DFT results

| Crystal | Symmetry | Case | Functional | Calculated minimum direct band gap [eV] |
|---|---|---|---|---|
| In3GaS4 | Cm | - | rev-vdW-DF2 | 0.709 |
| sodium sulfate-V | - | (010) facet, 4.9 Å film | HSE03 | 5.864 |